Within DD-PBE0 on HSE06 geometries, Si on N's site next to interstitial H in β-Si3N4 (P63/m) (charge -1, spin 1/2, on the N site with 3 Si at a mean 1.74 Å, about C1 symmetry, nucleus: N with 3 Si at 1.72 to 1.77 Å, 3.63 Å from the atom with the most spin) (remark: this charge is never the stable one) is found to have an isotropic ¹⁴N hfcc of 12.7 MHz, a dipolar hyperfine coupling T of ¹⁴N (A∥ = A_iso + 2T) of 1.36 MHz, a CQ(¹⁴N) of -2.24 MHz and a local spin population from Voronoi analysis of 0.032 electrons.
The vacancy-aluminum pair (V_Ga–Al_Ga) in GaN (charge 0, spin 3/2, about Cs symmetry, nucleus: N with 1 Al at 1.87 Å and 2 Ga at 1.92 Å, 3.51 Å from the atom with the most spin) was studied in DD-PBE0 on HSE06 geometries, where its isotropic ¹⁴N hfcc equals 10.4 MHz, its dipolar hyperfine coupling T of ¹⁴N (A∥ = A_iso + 2T) equals 9.30 MHz, its CQ(¹⁴N) equals 2.79 MHz and its local spin population from Voronoi analysis equals 0.598 electrons.
Within r2SCAN on HSE06 geometries, As on Al's site in wurtzite AlN (P63mc) (charge -3, spin 1/2, about C1 symmetry, nucleus: N with 4 Al at 1.81 to 2.04 Å, 2.42 Å from the atom with the most spin) (remark: this charge is never the stable one; in a test radical the isotropic part was over 25% off the all-electron value) is found to have an isotropic ¹⁴N hfcc of 6.78 MHz and a dipolar hyperfine coupling T of ¹⁴N (A∥ = A_iso + 2T) of 2.27 MHz.